Formula & Case & Theory & Remark & 0 K thermochemical limit for the reaction [eV] \\
\hline
the gas-phase ion-pair formation e⁻ + InMe2(NMe2) → InMe2⁻ + NMe2⁺ (rearranged) + e⁻ & - & r2SCAN-D4//ωB97X-D3(BJ) & not checked against measurements & 7.25 \\
gas-phase dissociative ionization e⁻ + MoCl4(NMe2) → MoCl4 + NMe2⁺ (rearranged) + 2 e⁻ & - & B2GP-PLYP-D3(BJ)//ωB97X-D3(BJ) & not checked against measurements; spin-contaminated & 7.61 \\
gas-phase dissociative electron attachment e⁻ + SnCl3(hfac) → SnCl2(hfac)⁻ + Cl & hfac: hexafluoroacetylacetonato & r2SCAN-D4//ωB97X-D3(BJ) & not checked against measurements & -0.77 \\
gas-phase dissociative ionization e⁻ + Sc(OH)(OiPr)2 → Sc(OiPr)2⁺ + OH + 2 e⁻ & - & PBE0-D3(BJ)//ωB97X-D3(BJ) & not checked against measurements & 10.73 \\